First-principles data

An O atom (bonded to 1 In, 1 Ga and 1 Zn; 3.28 Å from the defect) at interstitial H (charge -1; as H on metal; nearest metals In at 1.7 Å, In at 2.0 Å, Ga at 2.6 Å, Ga at 2.7 Å and Ga at 3.5 Å) in amorphous phase of In-Ga-Zn-O with 3:2:1 cation stoichiometry was studied in LAK on r2SCAN geometries (remark: such values missed their lab check; a learned potential made the glass; usually not the lowest form at this charge), where its quadrupole coupling C_Q of ¹⁷O equals 3.80 MHz.